Computed values

At the HSE06-D3(BJ)//r²SCAN+rVV10 with a ωB97M-V cluster correction level, the etch step (*O)2SiF2 + H2(g) → (*O)SiHF2 + *OH (H2 breaking the Si-O back bond; once the site has reacted with 1 HF) on OH-terminated amorphous SiO2 (4.1 OH nm⁻²) (at the Si that starts bonded to F at 1.57, F at 1.58, O at 1.60 and O at 1.61 Å, whose 1.61 Å bond breaks, 1.45 nm² cell) (remark: r2SCAN+rVV10 missed its lab check on barriers; one patch of a glass that a learned potential made; one site of one small amorphous model; the surface is metastable, as it has a lower form) shows an E_act (adsorbed reactants → TS) of 2.49 eV, a transition-state energy minus the sum of the isolated reactant energies of 2.44 eV and a ΔE‡_rev of 1.70 eV.
At the r²SCAN-D4//PBE0-D3(BJ) level, the gas-phase reaction Cu(hfac)2 + HF → CuF(hfac) + Hhfac (hfac: hexafluoroacetylacetonato) (remark: not checked against measurements) shows an enthalpy change of the reaction at 298 K of 103.6 kJ/mol.
At the BEEF-vdW + harmonic transition-state theory on rescaled rev-vdW-DF2 geometries and vibrations level, outward hopping of atomic H at the Rh(100) facet (1.7 H atoms/nm², from its most stable site 2.15 to 4.3 Å deep to that up to 2.15 Å deep, no tunneling) shows a lg(k/s⁻¹) at 200 °C of 7.6, a lg(k/s⁻¹) at 300 °C of 8.5 and a lg(k/s⁻¹) at 400 °C of 9.1.
At the transition-state theory on r²SCAN+rVV10 level, tetrakis(ethylmethylamido)hafnium adsorbed on a full inhibitor layer of aniline (bound by aniline → C6H6N* + ½ H2; 1.9 per nm²), less one molecule per cell, on bare Ru(0001) surface (1.57 nm² cell) (remark: not checked against measurements; with estimated vibrations) shows an Arrhenius activation energy Ea,des for desorption of the intact molecule, T = 250 °C of 3.24 eV, a log10 of the prefactor of molecular desorption in s⁻¹ at 250 °C of 23.8, a log10 of the first-order rate constant for molecular desorption in s⁻¹ at 150 °C of -14.8, a log10 of the first-order rate constant for molecular desorption in s⁻¹ at 250 °C of -7.4 and a log10 of the first-order rate constant for molecular desorption in s⁻¹ at 350 °C of -2.4.
At the HSE06 on r²SCAN geometries level, an In atom (neighbours O at 2.12, 2.12, 2.17 and 2.20 Å; nearest metal Zn at 3.08 Å; 1.89 Å from the defect) with the most spin in its sphere at an O vacancy (charge +1; the missing O was bonded to 1 In, 1 Ga and 1 Zn; nearest metals Ga at 1.7 Å, In at 1.9 Å, Zn at 2.0 Å, Ga at 3.2 Å and Zn at 3.5 Å) in amorphous 2:1:1 indium-gallium-zinc oxide (remark: a learned potential made the glass; this form is never the stable one in HSE06) shows an integrated s spin density within the atom's PAW sphere of 0.079 electrons, a np↑ − np↓ within the atomic PAW sphere of 0.062 electrons and an on-site d spin population (PAW sphere) of 0.012 electrons.
According to r²SCAN-D4//ωB97X-D3(BJ), the gas-phase oxidative addition WCp2 + H2O → WHCp2(OH) (remark: the same calculation in ωB97M-V missed its lab check on activation energies; strong spin-orbit coupling is left out) has a ΔH‡(298 K) relative to separated reactants on the singlet surface of 6.5 kJ/mol.
At the PBEsol level, lutetium-doped wurtzite Al0.83Sc0.17N (2.08% of cation sites) (stress-free, one quasi-random Al39Sc8LuN48 cell) shows a √(C33^D/ρ) of 9.16 km s⁻¹.
At the PBE0-D3(BJ) level, the gas-phase reaction Zn(acac)2(NH2Me) → Zn(acac)2 + MeNH2 (acac: acetylacetonato) shows a Zn-L bond length in the reactant (L = leaving ligand, bound through N) of 2.109 Å, a summed Wiberg-Mayer bond order to the departing ligand of 0.20, a relaxed force constant (1/compliance constant) of the scissile bond of 78 N/m, a Σq_Bader over the atoms of the leaving ligand, reactant state of 0.13 e and a vertical bond dissociation energy, electronic energy only of 111 kJ/mol.
According to RPBE, Cu(110) under 1.5% of biaxial compression has a work function of 4.14 eV.
According to r²SCAN + Landauer transport, C at the 52.2° Σ75 (3 -4 0)/(2 -11 10) asymmetric GB in bcc W (lowest arrangement found, 2.66 solute atoms per nm²) (remark: this method missed its lab check on pure metals' clean boundaries) has a change in specific resistance relative to the clean grain boundary of 0.042 fΩ m², a resistance–area product (RA) of 1.67 fΩ m², a R̄ (incident from (3 -4 0) grain) of 57.4 %, a R̄ (incident from (2 -11 10) grain) of 57.8 % and a Landauer conductance divided by cross-sectional area of 0.3456 ×10¹⁵ S/m².
According to ωB97M-V//ωB97X-D3(BJ), the gas-phase dissociation Mo(CNMe) → Mo + CNMe (CNMe: methyl isocyanide) (remark: not checked against measurements; a ground state's spin is unsure) has a bond dissociation energy at 0 K of 0.48 eV.
According to ωB97M-V//ωB97X-D3(BJ), the gas-phase dissociative ionization e⁻ + ZnCl2(NMe3) → ZnCl(NMe3) + Cl⁺ + 2 e⁻ (remark: not checked against measurements) has a thermochemical threshold at 0 K of 17.69 eV.
At the PBE0-D3(BJ) on r²SCAN+rVV10 geometries level, the reaction Si-C + CH3OH → Si-OCH3 + H-C of one molecule with one Si-C bond in hydrogenated a-SiCN containing 39 atom % H (Si36N22C28H54 supercell) (at one 1.9 Å bond picked as typical, with the attacked Si bonded to 1 N and 3 C, and the leaving C to 1 H and 3 Si at angles of 104°, 110° and 121° to the bond) (remark: not checked against measurements; the glass is a bond-switching model) shows an energy of the molecular precursor state relative to the gas-phase molecule plus the empty glass of -0.53 eV.
According to HSE06, an O vacancy defect (Vac_{O}) in α-quartz GeO2 [P3121] (charge +1, spin 1/2, about C1 symmetry, nucleus: O with 2 Ge at 1.74 to 1.77 Å, 1.77 Å from the atom with the most spin, the higher in isotropic coupling's size of 2 such) (remark: this charge is never the stable one) has a ¹⁷O principal hyperfine coupling constant (smallest in magnitude) of -93.3 MHz, an oxygen-17 hyperfine interaction tensor eigenvalue with the middle absolute value of -93.8 MHz, a ¹⁷O A-tensor eigenvalue of largest magnitude of -130 MHz and a core-polarization contribution to the ¹⁷O isotropic hyperfine coupling constant of 7.75 MHz.
According to r²SCAN+rVV10, perovskite NdGaO3 (stress-free, space group Pnma, pseudocubic axes a ≤ b ≤ c) has a cell length a of 3.855 Å, a b lattice parameter of 3.864 Å, a c of 3.864 Å and a formula-unit volume of 57.56 Å3.
At the ωB97X-D3(BJ) level, the gas-phase abstraction Rh(acac)(cod) + OH → Rh(cyclo[CH2CH2CHCHCH2CHCHCH])(acac) + H2O (acac: acetylacetonate, cod: 1,5-cyclooctadiene) shows a length of the first reactant's carbon–hydrogen bond undergoing reaction of 1.11 Å, a Mayer's bond order for the reacting carbon-hydrogen bond in the first-listed reactant of 0.94, a Hirshfeld atomic charge on rhodium in reactant 1 of 0.34 e and a q_Hirshfeld(C) at the reaction site in the first reactant of -0.07 e.